Calculated properties

crystal  symmetry  method  result
hexagonal Sc4SiN3(10-12) surface  P63/mmc  r2SCAN+rVV10  specific surface energy 2.09 J/m2
triclinic Ca6La5InGa18O6S36  P1  HSE  calculated electronic band gap 2.55 eV